Simulation summary

Calculations on NaFePO4 [Pnma] with r²SCAN+U yield a m*h,∥c of 28 m0.
With DFT (r2SCAN), we obtain for B2CaRh2 [I4/mmm] a worst-axis ρ0λ of 91.7 ×10⁻¹⁶ Ω m².
With DFT (r2SCAN), we obtain for Ag4Sc3 [I4/mmm] a net spin moment of 0.00 Bohr magnetons per atom.
Calculations on I8Mn3V [R-3m] with r²SCAN+U+rVV10 yield an occupation n_3d per Mn atom of 5.2, an occupied Mn 3d band centre relative to the VBM of -4.18 eV, an occupation n_3d per V atom of 3.7, an occupied V 3d band centre relative to the VBM of -0.82 eV, an occupation n_5p per I atom of 5.5 and an occupied I 5p band centre relative to the VBM of -2.33 eV.
With DFT (r2SCAN), we obtain for FePt [I41/amd] an occupation n_3d per Fe atom of 6.5, a barycentre of the filled part of the Fe 3d band referenced to the Fermi energy of -3.49 eV, an occupation n_5d per Pt atom of 9.0 and a barycentre of the filled part of the Pt 5d band referenced to the Fermi energy of -3.89 eV.
Calculations on Sr2Rh4CuSn3 [P-4m2] with DFT (r2SCAN) yield a ΔHf of -0.55 eV/atom.
With DFT (r2SCAN), we obtain for HfInNiPt [F-43m] a ΔHf of -0.67 eV/atom.
With DFT (r2SCAN), we obtain for V4WCr3 [Pmmm] a worst-axis ρ0λ of 10.9 ×10⁻¹⁶ Ω m² and a spin polarization of the current of -11 %.
With r²SCAN+rVV10, we obtain for Se4SnSrZn [Ama2] an occupied Se 4p band centre relative to the VBM of -1.81 eV.
With DFT (r2SCAN), we obtain for Ag3CuIn [P-1] a mean atoms-in-molecules (AIM) basin volume for Cu of 13.5 Å3, a mean atoms-in-molecules (AIM) basin volume for Ag of 17.9 Å3 and a mean atoms-in-molecules (AIM) basin volume for In of 18.0 Å3.
Calculations on Zr4Fe4Si7 [I4/mmm] with DFT (r2SCAN) yield a reflectivity at 450 nm of 49 %, a reflectivity at 550 nm of 48 %, a reflectivity at 633 nm of 52 % and a reflectivity at 650 nm of 52 %.
Calculations on IrNi9Ti2 [C2/m] with DFT (r2SCAN) yield a Fermi-level density of states of 0.86 per eV per atom.
With DFT (r2SCAN), we obtain for NpAl2 [Fd-3m] a reflectivity at 450 nm of 56 %, a reflectivity at 550 nm of 57 %, a reflectivity at 633 nm of 59 % and a reflectivity at 650 nm of 60 %.
Calculations on GaPdPtZn [F-43m] with DFT (r2SCAN) yield a ΔHf of -0.61 eV/atom.
With DFT (r2SCAN), we obtain for La2Au3Ge [Pmm2] a modulus of rigidity of 26.8 GPa, a tensile modulus of 72.7 GPa, a transverse contraction ratio of 0.36, a calculated density of 10.9 g/cm³, a hydrostatic bulk modulus of 77.4 GPa and an elastic anisotropy index Aᵁ of 0.69.
Calculations on Ni2TiO4 [Fd-3m] with hybrid DFT (HSE06) yield a maximum absolute site-projected moment within Ni spheres of 1.71 Bohr magnetons and a maximum absolute site-projected moment within O spheres of 0.10 Bohr magnetons.
With DFT (r2SCAN), we obtain for AsO5S [P-1] a S–O nearest-neighbor distance of 1.46 Å and an As–O nearest-neighbor distance of 1.68 Å.
With DFT (r2SCAN), we obtain for DyP [Fm-3m] a plasma energy of 2.04 eV, a vF,rms of 6.66 ×10⁵ m/s and a product of electrical resistivity ρ and carrier mean free path λ of 81.0 ×10⁻¹⁶ Ω m².
Calculations on C12H11N5O2S [Pc] with r²SCAN+rVV10 shifted to the HSE06 gap yield a RI (long-wavelength limit) of 1.93, an ε∞ of 3.73, a refractive index n (λ = 589 nm) of 2.08, a long-wavelength birefringence of 0.273, a birefringence at a wavelength of 589 nm of 0.353 and a direct absorption onset at α = 1 μm⁻¹ of 2.63 eV.
Calculations on HfPd2 [Cmcm] with DFT (r2SCAN) yield an avg. Im ε_inter for λ from 800 to 2500 nm of 23.
Calculations on Au2GeMg5 [Pbam] with DFT (r2SCAN) yield a computed SOC-corrected band gap of 0.00 eV.
Calculations on MgPt2SrZr [I-4m2] with DFT (r2SCAN) yield a plasma energy of 3.21 eV, a vF,rms of 3.50 ×10⁵ m/s, a product of electrical resistivity ρ and carrier mean free path λ of 18.0 ×10⁻¹⁶ Ω m², a lowest free-carrier plasma energy of 3.02 eV, a largest principal plasma frequency of 3.30 eV and a ρ0λ along the best axis of 17.0 ×10⁻¹⁶ Ω m².
Calculations on BaMg2Si2 [P4/nmm] with DFT (r2SCAN) yield an occupation n_5p per Ba atom of 6.0, a barycentre of the filled part of the Ba 5p band referenced to the Fermi energy of -13.68 eV, an occupation n_3p per Si atom of 4.0 and a barycentre of the filled part of the Si 3p band referenced to the Fermi energy of -2.14 eV.
Calculations on CuLa2Pd [P2_1/m] with DFT (r2SCAN) yield an unsigned quadrupole coupling constant (QCC) of Cu of 19.3 MHz and a highest ν_NQR(Cu) of 10.1 MHz.
Calculations on AgF8Fe2 [C2/m] with r²SCAN+U shifted to the HSE06 gap yield a refractive index along the b axis at 589 nm of 1.68, a n at 589 nm along the indicatrix axis 43° from the crystallographic c axis of 1.74 and a refractive index at 589 nm in a direction 33° from the a axis of 1.97.
Calculations on GeMnNbRu [F-43m] with DFT (r2SCAN) yield a Fermi-level density of states of 0.051 per eV per atom.
With DFT (r2SCAN), we obtain for GeMnRh [P6_3/mmc] a colour parameter L* of 75, an a* coordinate in CIELAB color space of 1, a yellowness (b*) of 4 and a CIELAB chroma C* of 4.
Calculations on Ta3VIr4 [P2/m] with DFT (r2SCAN) yield an occupation n_5d per Ta atom of 3.9, a barycentre of the filled part of the Ta 5d band referenced to the Fermi energy of -3.11 eV, an occupation n_3d per V atom of 3.9, a barycentre of the filled part of the V 3d band referenced to the Fermi energy of -1.70 eV, an occupation n_5d per Ir atom of 7.9 and a barycentre of the filled part of the Ir 5d band referenced to the Fermi energy of -3.45 eV.
With DFT (r2SCAN), we obtain for Au4HfSn4Zr2 [I-42m] an occupation n_5d per Hf atom of 3.0, an occupied Hf 5d band centre relative to the VBM of -2.64 eV, an occupation n_4d per Zr atom of 3.1, an occupied Zr 4d band centre relative to the VBM of -2.44 eV, an occupation n_5d per Au atom of 9.4 and an occupied Au 5d band centre relative to the VBM of -5.60 eV.
Calculations on LaO6PaSr2 [P2_1/c] with DFT (r2SCAN) yield a convex hull distance ΔE_hull of 6 meV/atom, an energy of cohesion of 6.67 eV/atom, a calculated density of 6.42 g/cm³ and a formation energy with SOC of -3.589 eV/atom.
Calculations on GePtSr2 [P2_1/m] with DFT (r2SCAN) yield a real part of the dielectric constant at a wavelength of 633 nm of 1.2 and an optical dielectric constant (imaginary part, 633 nm) of 11.
Calculations on NiSbS [P21/c] with DFT (r2SCAN) yield an unsigned quadrupole coupling constant (QCC) of Sb of 379 MHz, a highest ν_NQR(Sb) of 111 MHz, an electric field gradient (EFG) Vzz at sulfur nuclei of 5.56 ×10²¹ V/m², an asymmetry parameter of the electric field gradient at S of 0.67, an unsigned quadrupole coupling constant (QCC) of S of 9.34 MHz and a highest ν_NQR(S) of 5.00 MHz.